Crystal & Symmetry & Functional & Result \\
\hline
VOCl (vanadium(III) oxychloride) & #59 & r2SCAN+U+rVV10 & CB effective mass m$_n$* within the layers 3.1 m0; electron density-of-states effective mass 8.8 m0; N$_C$ (300 K) 6.6e+20 cm^-3; energy difference from the first conduction band to the next with the same spin 0.02 eV; effective hole mass 7.2 m0; in-plane effective mass of holes 5.5 m0 \\
MnVCl$_6$ & #1 & r2SCAN+U+rVV10 & CB effective mass m$_n$* within the layers 6.7 m0; electron density-of-states effective mass 7.2 m0; N$_C$ (300 K) 4.8e+20 cm^-3; energy difference from the first conduction band to the next with the same spin 0.87 eV; opposite-spin CB edge relative to the overall CB minimum 2.07 eV; effective hole mass 6.6 m0 \\
MgRhF$_6$ & #12 & r2SCAN+rVV10 & CB effective mass m$_n$* within the layers 21 m0; electron density-of-states effective mass 17 m0; N$_C$ (300 K) 1.7e+21 cm^-3; energy difference from the first conduction band to the next with the same spin 2.28 eV; opposite-spin CB edge relative to the overall CB minimum 2.08 eV; effective hole mass 19 m0 \\
YPoI & #59 & r2SCAN+rVV10 & CB effective mass m$_n$* within the layers 0.52 m0; electron density-of-states effective mass 1.2 m0; N$_C$ (300 K) 3.4e+19 cm^-3; energy offset of the second conduction band from the first 0.00 eV; effective hole mass 0.47 m0; in-plane effective mass of holes 0.31 m0 \\
LuSBr & #59 & r2SCAN+rVV10 & CB effective mass m$_n$* within the layers 0.58 m0; electron density-of-states effective mass 0.78 m0; N$_C$ (300 K) 1.7e+19 cm^-3; energy offset of the second conduction band from the first 0.59 eV; effective hole mass 0.73 m0; in-plane effective mass of holes 0.52 m0 \\
TeSe$_3$O & #1 & r2SCAN+rVV10 & CB effective mass m$_n$* within the layers 2.1 m0; electron density-of-states effective mass 3.5 m0; N$_C$ (300 K) 1.7e+20 cm^-3; energy offset of the second conduction band from the first 0.50 eV; effective hole mass 1.6 m0; in-plane effective mass of holes 1.6 m0 \\
RbPCl4 & C2/m & r2SCAN+rVV10 & CB effective mass m$_n$* within the layers 1.7 m0; electron density-of-states effective mass 3.1 m0; N$_C$ (300 K) 1.4e+20 cm^-3; energy offset of the second conduction band from the first 0.08 eV; effective hole mass 2.7 m0; in-plane effective mass of holes 1.8 m0 \\
ZrSeS & #11 & r2SCAN+rVV10 & CB effective mass m$_n$* within the layers 0.57 m0; electron density-of-states effective mass 1.5 m0; N$_C$ (300 K) 4.7e+19 cm^-3; energy offset of the second conduction band from the first 0.00 eV; effective hole mass 0.72 m0; in-plane effective mass of holes 2.3 m0 \\
Sb$_3$O$_4$F & #9 & DFT-r2SCAN & CB effective mass m$_n$* within the layers 1.1 m0; electron density-of-states effective mass 1.7 m0; N$_C$ (300 K) 5.7e+19 cm^-3; energy offset of the second conduction band from the first 0.28 eV; effective hole mass 6.0 m0; in-plane effective mass of holes 4.0 m0 \\
C6H16Cl4N2Pb & P21/c & r2SCAN+rVV10 & CB effective mass m$_n$* within the layers 0.41 m0; electron density-of-states effective mass 1.2 m0; N$_C$ (300 K) 3.4e+19 cm^-3; energy offset of the second conduction band from the first 0.32 eV; effective hole mass 0.68 m0; in-plane effective mass of holes 0.46 m0 \\
SrBi$_2$Ta$_2$O$_9$ (strontium bismuth tantalate) & #36 & r2SCAN+rVV10 & CB effective mass m$_n$* within the layers 0.66 m0; electron density-of-states effective mass 3.3 m0; N$_C$ (300 K) 1.5e+20 cm^-3; energy offset of the second conduction band from the first 0.00 eV; effective hole mass 4.6 m0; in-plane effective mass of holes 3.1 m0 \\
AlRhCl$_6$ & #5 & r2SCAN+rVV10 & CB effective mass m$_n$* within the layers 6.0 m0; electron density-of-states effective mass 12 m0; N$_C$ (300 K) 1e+21 cm^-3; energy offset of the second conduction band from the first 0.04 eV; effective hole mass 3.8 m0; in-plane effective mass of holes 4.2 m0 \\
C$_6$H$_{10}$CdCl$_4$N$_2$ & #14 & r2SCAN+rVV10 & CB effective mass m$_n$* within the layers 0.87 m0; electron density-of-states effective mass 1.2 m0; N$_C$ (300 K) 3.3e+19 cm^-3; energy offset of the second conduction band from the first 0.23 eV; effective hole mass 1.5 m0; in-plane effective mass of holes 2.0 m0 \\
PbGeS$_3$ & #14 & r2SCAN+rVV10 & CB effective mass m$_n$* within the layers 0.71 m0; electron density-of-states effective mass 1.1 m0; N$_C$ (300 K) 2.8e+19 cm^-3; energy offset of the second conduction band from the first 0.01 eV; effective hole mass 0.96 m0; in-plane effective mass of holes 0.71 m0 \\
C$_{10}$H$_8$Dy$_2$N$_4$O$_{14}$S & #15 & r2SCAN+rVV10 & CB effective mass m$_n$* within the layers 5.0 m0; electron density-of-states effective mass 5.8 m0; N$_C$ (300 K) 3.5e+20 cm^-3; energy offset of the second conduction band from the first 0.00 eV; effective hole mass 3.9 m0; in-plane effective mass of holes 2.7 m0 \\
FeAlH3 & Cmcm & r2SCAN+rVV10 & CB effective mass m$_n$* within the layers 0.55 m0; electron density-of-states effective mass 2.3 m0; N$_C$ (300 K) 8.6e+19 cm^-3; energy offset of the second conduction band from the first 0.10 eV; effective hole mass 0.41 m0; in-plane effective mass of holes 0.28 m0 \\
EuO(NO3) & Aem2 & r2SCAN+rVV10 & CB effective mass m$_n$* within the layers 11 m0; electron density-of-states effective mass 8.1 m0; N$_C$ (300 K) 5.8e+20 cm^-3; energy difference from the first conduction band to the next with the same spin 0.06 eV; opposite-spin CB edge relative to the overall CB minimum 2.48 eV; effective hole mass 2.5 m0 \\
NaReCl$_6$ & #12 & r2SCAN+rVV10 & CB effective mass m$_n$* within the layers 7.4 m0; electron density-of-states effective mass 9.8 m0; N$_C$ (300 K) 7.6e+20 cm^-3; energy difference from the first conduction band to the next with the same spin 0.70 eV; effective hole mass 5.9 m0; in-plane effective mass of holes 5.2 m0 \\
KSnCl2F & P21/m & r2SCAN+rVV10 & CB effective mass m$_n$* within the layers 0.62 m0; electron density-of-states effective mass 0.90 m0; N$_C$ (300 K) 2.2e+19 cm^-3; energy offset of the second conduction band from the first 0.55 eV; effective hole mass 2.1 m0; in-plane effective mass of holes 1.6 m0 \\
C8H16N2O12Se2V2 & P-1 & r2SCAN+rVV10 & CB effective mass m$_n$* within the layers 47 m0; electron density-of-states effective mass 18 m0; N$_C$ (300 K) 2e+21 cm^-3; energy difference from the first conduction band to the next with the same spin 0.00 eV; valence band DOS mass 18 m0; effective density of states in the valence band at 300 K 1.9e+21 cm^-3 \\
CrUSe4 & P2/m & r2SCAN+rVV10 & CB effective mass m$_n$* within the layers 3.2 m0; electron density-of-states effective mass 5.9 m0; N$_C$ (300 K) 3.6e+20 cm^-3; energy difference from the first conduction band to the next with the same spin 0.00 eV; effective hole mass 3.2 m0; in-plane effective mass of holes 2.9 m0 \\
PbO (lead(II) oxide) & #39 & r2SCAN+rVV10 & CB effective mass m$_n$* within the layers 0.27 m0; electron density-of-states effective mass 0.85 m0; N$_C$ (300 K) 2e+19 cm^-3; energy offset of the second conduction band from the first 1.09 eV; effective hole mass 1.8 m0; in-plane effective mass of holes 2.3 m0 \\
Na2SiO2(OH)2·5H2O & P21 & r2SCAN+rVV10 & CB effective mass m$_n$* within the layers 0.50 m0; electron density-of-states effective mass 0.50 m0; N$_C$ (300 K) 8.9e+18 cm^-3; energy offset of the second conduction band from the first 1.45 eV; effective hole mass 14 m0; in-plane effective mass of holes 24 m0 \\
CaH2At2 & C2/m & r2SCAN+rVV10 & CB effective mass m$_n$* within the layers 0.60 m0; electron density-of-states effective mass 1.3 m0; N$_C$ (300 K) 3.9e+19 cm^-3; energy offset of the second conduction band from the first 1.13 eV; effective hole mass 1.2 m0; in-plane effective mass of holes 0.81 m0 \\